DFT results

| Formula | Case | Functional | Remark | Result |
|---|---|---|---|---|
| amorphous In-Ga-Zn oxide (In:Ga:Zn = 2:1:3) | O atom (neighbours Zn at 1.95 Å (which has 4 O), Zn at 1.99 Å (4 O), Zn at 2.05 Å (4 O), Ga at 2.14 Å (4 O); 2.55 Å from the defect) at an O vacancy holding one H (charge +1; as H on metal; the missing O was bonded to 2 In, 1 Ga and 1 Zn; nearest metals Ga at 1.7 Å, In at 2.2 Å, In at 2.5 Å, Zn at 2.5 Å and Ga at 3.2 Å) | DFT-r2SCAN | such values missed their lab check; a learned potential made the glass; the sign means little, as η is near 1 | ¹⁷O quadrupole coupling constant (C_Q) 1.42 MHz; ηQ 0.93 |
| amorphous Ga-Zn oxide (Ga:Zn = 1:2) | O atom (bonded to 4 Zn; 3.55 Å from the defect) at interstitial H (charge -1; as a hydroxyl; nearest metals Zn at 2.4 Å, Ga at 2.6 Å, Zn at 2.6 Å, Ga at 2.6 Å and Zn at 3.0 Å) | DFT-r2SCAN | such values missed their lab check; a learned potential made the glass; metals trap two of the electrons, and in HSE06 such forms are almost never as stable as charge +1 | ¹⁷O quadrupole coupling constant (C_Q) 1.19 MHz; ηQ 0.79 |
| amorphous In-Ga-Zn oxide (In:Ga:Zn = 4:1:1) | O atom (bonded to 3 In and 1 Zn at 2.06 to 2.29 Å), defect-free, quenched sample 7 | r²SCAN with semicore states | such values missed their lab check; a learned potential made the glass; the sign means little, as η is near 1 | ¹⁷O quadrupole coupling constant (C_Q) -2.57 MHz |
| a-In-Ga-O (cation ratio In:Ga = 1:2) | O atom (bonded to 1 In and 2 Ga; 2.88 Å from the defect) at interstitial H (charge +1; as a hydroxyl; nearest metals Ga at 2.3 Å, Ga at 2.7 Å, In at 2.7 Å, Ga at 2.8 Å and Ga at 2.9 Å) | HSE06 on r²SCAN geometries | such values missed their lab check; a learned potential made the glass; includes a lasting rearrangement of the glass | ¹⁷O quadrupole coupling constant (C_Q) 6.18 MHz |
| a-In-Ga-O (cation ratio In:Ga = 2:1) | O atom (bonded to 1 In and 2 Ga; 3.64 Å from the defect) at interstitial H (charge -1; as H on metal; nearest metals In at 1.8 Å, In at 2.0 Å, Ga at 2.4 Å, Ga at 3.3 Å and Ga at 3.6 Å) | DFT-r2SCAN | such values missed their lab check; a learned potential made the glass; usually not the lowest form at this charge | ¹⁷O quadrupole coupling constant (C_Q) 2.84 MHz; ηQ 0.67 |
| a-In-Ga-O (cation ratio In:Ga = 3:1) | O atom (bonded to 4 In at 2.10 to 2.25 Å), pristine, quenched model 5 | r²SCAN with semicore states | such values missed their lab check; a learned potential made the glass | ¹⁷O quadrupole coupling constant (C_Q) -2.23 MHz |
| amorphous In-Ga-Zn-O (In:Ga:Zn = 1:2:1) | O atom (bonded to 3 Ga and 1 Zn; 3.10 Å from the defect) at interstitial H (charge +1; as a hydroxyl; nearest metals Ga at 2.4 Å, Ga at 2.5 Å, Zn at 2.9 Å, In at 3.1 Å and Ga at 3.2 Å) | DFT-r2SCAN | such values missed their lab check; a learned potential made the glass | ¹⁷O quadrupole coupling constant (C_Q) -2.37 MHz; ηQ 0.23 |
| a-In-Zn-O (cation ratio In:Zn = 5:1) | O atom (bonded to 3 In and 1 Zn; 3.67 Å from the defect) at an O vacancy holding one H (charge -1; as H on metal; the missing O was bonded to 3 In; nearest metals In at 1.7 Å, In at 2.0 Å, In at 2.3 Å, In at 2.9 Å and Zn at 3.4 Å) | DFT-r2SCAN | such values missed their lab check; a learned potential made the glass; the structure isn't a minimum in HSE06; it may ionize in a larger cell; metals trap two of the electrons, and in HSE06 such forms are almost never as stable as charge +1; the sign means little, as η is near 1 | ¹⁷O quadrupole coupling constant (C_Q) -2.07 MHz; ηQ 0.92 |